Calculated properties

## PSG with a 1:8 P:Si atomic ratio (modeled as Si32P4O74), reaction P=O + HCl → P(Cl)-OH of one molecule with one P=O bond, at one 1.45 Å P=O bond of the attacked PO4 unit, selected for low transition-state energy, the doubly bonded O bound to 1 P
r²SCAN+rVV10 results
remark: this method missed its lab check on reaction energies; the glass is a bond-switching model
free energy of reaction (each gas at 1 bar, 25 °C): 1.25 eV
free energy of reaction (each gas at 1 bar, 400 °C): 1.86 eV
free energy of reaction (each gas at 1 bar, 900 °C): 2.64 eV

## bare AlN(10-10) surface, surface N atom (bonded to 2 Al, and to C of the adsorbate; 0.1 Å above the adsorbate-free surface's top heavy atom) beside intact adsorbed W(CO)6, coverage 1.08 × 10¹⁴ cm⁻²
HSE06 ΔSCF on r²SCAN+rVV10 geometries results
remark: its lab check passed, but had no case like this; at best metastable, as a reacted form is lower; a bond of the surface opens
core-level N 1s binding energy (from the vacuum level of the adsorbate-free surface, calibrated to one measured line): 401.50 eV
core-level N 1s binding-energy shift (relative to the substrate's own line): 0.37 eV

## SiClN(CH3)2* decomposition to N(CH3)2* and SiCl* over the Si-terminated (210) facet of HfSi (lattice parameters ordered b < c < a)
RPBE//rev-vdW-DF2 results
activation barrier from the adsorbed reactant: 0.96 eV

## OH-terminated α-cristobalite SiO2(101) with 4.9 OH nm⁻² as single silanols, reaction Si-O-H* + Ti(OMe)4 → Si-O-Ti(OMe)3* + MeOH (next cycle's ligand exchange; following O-H* + SiCl4 → O-SiCl3* + HCl and then O-SiCl3* + H2O → O-SiCl2(OH)* + HCl and then O-SiCl2(OH)* + H2O → O-SiCl(OH)2* + HCl and then O-SiCl(OH)2* + H2O → O-Si(OH)3* + HCl; the grafted Si is bonded to one O of the surface), 1.63 nm² supercell
HSE06-D3(BJ)//r²SCAN+rVV10 results
remark: r2SCAN+rVV10 missed its lab check on barriers
activation barrier (from the adsorbed state): 0.40 eV
transition-state energy (relative to the separated reactants): -0.84 eV
reverse barrier (from the adsorbed products): 0.44 eV
overall barrier (largest rise from any state to a later one, desorption included): 0.65 eV

## beta-Ga2O3 (space group C2/m, no. 12), Cd_Ga center, charge 0, spin 1/2, on the Ga site with 6 O at a mean 2.00 Å, about C1 symmetry, nucleus: O with 3 Ga at 1.85 to 2.05 Å and 1 Cd at 2.21 Å, 3.07 Å from the atom with the most spin
hybrid DFT (HSE06) results
net p spin on the atom (in its PAW sphere): 0.042 electrons

## the reactant complex of the gas-phase abstraction Ta(CH3)3Cl2 + O → Ta(CH2)(CH3)2Cl2 + OH, triplet
ωB97X-D3(BJ) results
entropy at 298 K and 1 bar relative to the separated reactants: -78.8 J/(mol K)
Ta-O distance (additional bond between the two reactants): 1.70 Å
Ta-O Mayer bond order (additional bond between the two reactants): 2.24
total Hirshfeld charge on the first reactant's atoms: 0.37 e
net spin population on the first reactant's atoms: 1.96

## monoclinic HfO2 (space group P2_1/c, no. 14), Nb_Hf-V_O, charge -2, spin 1/2, on the O site with 4 Hf at a mean 2.20 Å, about C1 symmetry, nucleus: Nb with 6 O at 2.08 to 2.36 Å, part of the defect and with the most spin
r²SCAN on HSE06 geometries results
remark: transition-metal guests' couplings missed their lab check; much of the isotropic part may be the PAW potential's error; the PAW potential put a test molecule's isotropic part far off; the orbital term is left out, and may be large; in a test radical the isotropic part was over 25% off the all-electron value
isotropic ⁹³Nb hyperfine coupling a: -171 MHz

## zinc-blende GaAs, Ga_As-Si_As, global-minimum configuration found for each charge state
hybrid DFT (HSE06) results
remark: the spin is unsure; a charge isn't stable at this strain
change in formation energy at -2% biaxial strain in the (001) plane in the most favourable orientation (charge +1, Fermi level at the valence band top): 43 meV
change in formation energy at +2% biaxial strain in the (001) plane in the most favourable orientation (charge +1, Fermi level at the valence band top): -21 meV

## single F atom adsorbed on Rh(110)
DFT (PBEsol) results
distance to the nearest Rh atom (at its lowest site): 2.09 Å
height above the clean surface's outermost atom (at its lowest site): 1.65 Å
Bader charge (at its lowest site): -0.60 e
magnitude of its Hirshfeld spin moment (at its lowest site): 0.00 μB

## BP (space group F-43m, no. 216), B-site Mn at the 30° P-core Shockley partial, Burgers vector 1/6⟨112⟩, line along ⟨110⟩, glide plane (111), core structure: glide set, with its core atoms paired along the line, one defect per 12.8 Å of line
HSE06 on r²SCAN geometries results
remark: the same calculation in r2SCAN missed its lab check in Si
binding energy to the dislocation (positive if they attract, Fermi level at mid-gap, charge 0 at the core and -1 in the bulk): 1.80 eV
binding energy to the dislocation (positive if they attract, charge 0): 1.86 eV

## an extra Mo atom in amorphous SiO2 of low density, charge +2, Fermi level at mid-gap, mean over cells' lowest sites
DFT (r2SCAN) results
remark: not checked against measurements; the glass is a bond-switching model
solution energy (against bulk Mo): 5.23 eV
solution energy (against a free Mo atom): -0.38 eV

## elementary step Mo((CH3)3CN)2Cl2* → Mo((CH3)3CN)Cl2* + (CH3)3CN* on an O-precovered (11.4 nm⁻²) Mo(110) slab, surface cell area 1.75 nm²
optB88-vdW//rev-vdW-DF2 results
remark: the same calculation in rev-vdW-DF2 missed its lab check on clean surfaces' barriers; the layer rearranges into a higher form than its reference, and a lower one may exist; it may split as it lands; the layer has a lower arrangement that the search missed
activation barrier from the adsorbed reactant: 0.81 eV

## Ti-doped Si (Fd-3m, 3.9×10²⁰ cm⁻³, 0.781 at.% substitutional Ti), periodic neutral impurities, r2SCAN lattice of the undoped host, spin-orbit coupling neglected
LAK on r²SCAN geometries results
remark: not checked against measurements
shift of the valence band edge on doping (aligned at the host's cores): -0.043 eV
spectral weight kept by the valence band edge: 95 %
share of the valence band edge on Ti: 6.2 %
shift of the conduction band edge on doping (aligned at the host's cores): -0.114 eV
spectral weight kept by the conduction band edge: 52 %
share of the conduction band edge on Ti: 55 %

## sphalerite ZnSe, V_Zn center, net magnetization 0 μB (q = 0), 1 μB (q = -1), metastable geometry for q = -1
hybrid DFT (HSE06) results
remark: one vibration describes it poorly; such values missed their lab check
effective phonon energy (charge 0, along the 0/-1 configuration coordinate): 24 meV
Huang Rhys factor (charge -1, from the geometry of charge 0): 94
effective phonon energy (charge -1, along the 0/-1 configuration coordinate): 20 meV

## CuAu-I ordered InGaAs2 (space group P-4m2), Be on Ga's site next to Si on In's site, In and Ga in alternate (001) planes (the real alloy is mostly random), charge 0, atom: Si with 4 As at 2.40 to 2.42 Å, part of the defect
PBEsol ΔSCF on r²SCAN geometries results
remark: such values missed their lab check; one k-point can split like atoms by about 0.3 eV; the frozen core may make Si's shifts 10 to 20% too large
core-level Si 2p binding-energy shift (relative to Si on Ga's site at charge +1): -0.31 eV

## interstitial H in the Si2N2O/Si(001) interface region, amorphous Si2N2O layer, 4.5 Å away from interface 2, bonded to 1 nitrogen atom(s) when the charge is +1 and 1 when it is -1
hybrid DFT (HSE06) results
remark: one site in one model; this method missed its lab check
isotropic H-1 hyperfine coupling of the atom with the most spin (charge state 0): 1171.7 MHz